Simulation summary

Within DFT-r2SCAN, monoclinic LaTiTaO6 in C2, No. 5 is found to have a formation energy of -3.46 eV per atom.

Within r2SCAN+D3, monoclinic calcium selenogallate (CaGa2Se4) in Pc, No. 7 is found to have a formation energy of -1.11 eV per atom.

Within DFT-r2SCAN, Au4Ti5N4 in R-3m is found to have a formation energy of -1.28 eV per atom.

Within r2SCAN+rVV10, triclinic Cu2ZnTcO6 in P1, No. 1 is found to have a formation energy of -1.21 eV per atom.

Within DFT-r2SCAN, orthorhombic Rb2CuO2 in Immm, No. 71 is found to have a formation energy of -1.12 eV per atom.

Within HSE06+D3, SbSI in Pnma is found to have a formation energy of -0.36 eV per atom. Experiment gives SbSI (phase not stated) a formation enthalpy of -25.4 kcal/mol (vapour pressure measurement).

tetragonal BaRuH8 in I-4m2, No. 119 was studied in DFT-r2SCAN, where its formation energy equals -0.33 eV per atom.

Within DFT-r2SCAN, tetragonal OsGaGe in P4/nmm, No. 129 is found to have a formation energy of -0.05 eV per atom.